Calculated properties

With r2SCAN + a Boltzmann size-effect model, we obtain for LiRh3 (Imm2, #44) (Fuchs–Sondheimer p = 0, no grain-boundary scattering, averaged over orientations) (remark: not checked against measurements; its bulk resistivity comes from a calculation that missed its lab check) a resistivity of a 5 nm wide square wire at 295 K of 27.9 μΩ·cm, a resistivity of a 10 nm wide square wire at 295 K of 20.1 μΩ·cm, a resistivity of a 20 nm wide square wire at 295 K of 16.2 μΩ·cm and a resistivity of a 50 nm wide square wire at 295 K of 14.0 μΩ·cm. With r2SCAN + a Boltzmann size-effect model, we obtain for Pd3Be (Cmcm, #63) ((111) surface orientation, [1-10] transport direction, no grain boundaries, purely diffuse surface scattering) (remark: not checked against measurements; its bulk resistivity comes from a calculation that missed its lab check) a resistivity of a 5 nm wide square wire at 295 K of 31.1 μΩ·cm, a resistivity of a 10 nm wide square wire at 295 K of 18.2 μΩ·cm and a resistivity of a 20 nm wide square wire at 295 K of 11.6 μΩ·cm. Calculations on ScPtGa (Pnma, #62) ((110) surface orientation, [001] transport direction, no grain boundaries, purely diffuse surface scattering) with r2SCAN + a Boltzmann size-effect model (remark: not checked against measurements; its bulk resistivity comes from a calculation that missed its lab check) yield a resistivity of a 5 nm wide square wire at 295 K of 83.1 μΩ·cm, a resistivity of a 10 nm wide square wire at 295 K of 62.4 μΩ·cm and a resistivity of a 20 nm wide square wire at 295 K of 51.8 μΩ·cm. Calculations on Lu2Ni2In (Cmmm) ((100) top surface, current along [001], single crystal with fully diffuse surfaces, with the a axis shorter than b) with r2SCAN + a Boltzmann size-effect model (remark: not checked against measurements; its bulk resistivity comes from a calculation that missed its lab check) yield a resistivity of a 5 nm wide square wire at 295 K of 22.0 μΩ·cm, a resistivity of a 10 nm wide square wire at 295 K of 17.4 μΩ·cm and a resistivity of a 20 nm wide square wire at 295 K of 14.8 μΩ·cm.